| Crystal | Space group | Case | Theory | Remark | Result |
|---|---|---|---|---|---|
| bare Ru(0001) | - | band of the antisymmetric Ru-C stretch of CH bonded to two C and two Ru (mixed with the antisymmetric Ru-C stretch of CH bonded to two C and Ru; one mode per cell) at the reacting site after the step RuCp2 → C10H9Ru* + H* (RuCp2 dissociates at a C-H bond of a ring), 1.0 nm² cell | r2SCAN+rVV10 | such values missed their lab check in r2SCAN+rVV10; the product may have lower forms | harmonic wavenumber 450 cm-1; harmonic wavenumber with D in place of H 429 cm-1 |
| amorphous InGaZnO₄ slab bearing 6.9 OH per square nanometer of surface | - | loss peak (mostly the antisymmetric C-H stretch of CH3 bonded to C) in the infrared difference spectrum (after less before, reacting groups only, field normal to the surface, 20 cm-1 line width) of the step O-SiH2(NEt2)* + H2O → O-SiH2(OH)* + HNEt2 (earlier: SiH2(NEt2)2 binds at O-H and loses NEt2 as HNEt2), 1.2 nm² cell | r2SCAN+rVV10 | such values missed their lab check in r2SCAN+rVV10; one small patch, and a learned potential made the glass; the product may have lower forms | harmonic wavenumber 3094 cm-1 |
| hydroxylated m-HfO₂(001) with 7.6 bridging OH/nm² | - | band of the O-H stretch of hydrogen-bonded OH bonded to two Hf (the higher in wavenumber of 2 such; one mode per cell) at the reacting site before the step O-H* + O-HfCl3* → (O)2HfCl2* + HCl (earlier: HfCl4 binds at O-H and loses Cl as HCl; one surface proton had also moved), 1.1 nm² cell | r2SCAN+rVV10 | such values missed their lab check in r2SCAN+rVV10 | harmonic wavenumber 3553 cm-1; harmonic wavenumber with D in place of H 2585 cm-1 |
| 4H-CSi | - | F-Mg pair (Fᵢ–Mg(Si)), 4H polytype, charge -1, C1 but nearly Cs symmetry, local vibrational mode: the highest of 6 found about its light atoms, mainly a stretch of C-F | RPBE at r2SCAN's lattice | the structure changed as it relaxed; further local modes may be missing | harmonic wavenumber 987 cm-1 |
| zinc-blende GaP | F4̄3m | Te-Si pair (Te(P)–Si(Ga)), charge 0, C3v symmetry, local vibrational mode: the 3rd highest of 3, mostly of atoms other than the defect's Si, in a phonon gap | HSE06 at r2SCAN's lattice | its lab check passed, but had no case like this | harmonic wavenumber (64-site cell, one k-point) 309 cm-1 |
| rutile O₂Sn | P4₂/mnm | N-Al pair (N(O)–Al(Sn)), charge +4, C1 symmetry, local vibrational mode: the 5th highest of 6 found about its light atoms | r²SCAN | its lab check passed, but had no case like this; the defect has a further local mode, which wasn't calculated; may lie within the host's longitudinal optical band | harmonic wavenumber 793 cm-1 |
| α-cristobalite SiO2(101) with 4.9 single silanols per nm² | - | band of the C-C stretch of CH bonded to two C and Ru (the lower in wavenumber of 2 such; one mode per cell) at the reacting site after the step O-H* + RuCpEt(CO)2 → O-Ru(C5H5)(CO)2* + C2H6, 1.6 nm² cell | rev-vdW-DF2 | such values missed their lab check in r2SCAN+rVV10; the product may have lower forms | harmonic wavenumber 1105 cm-1 |
| 2H-Se₂W | P6₃/mmc | H-vacancy pair (Hᵢ–v(Se)), 2H polytype, at the measured lattice, charge 0, Cs symmetry, local vibrational mode: the 3rd highest of 3, a bend or wag of H across its bonds to W and W | RPBE | - | harmonic wavenumber 339 cm-1 |